First-principles data

When SrLiNaBr4 (Cm) is calculated with PET-OMAD-S (machine-learned potential) (remark: doubtful: the cell and its end members may not have kept one structure), the Li2SrBr4–Na2SrBr4 mixing energy (C2/m endmembers as reference) is 8.556 meV atom⁻¹.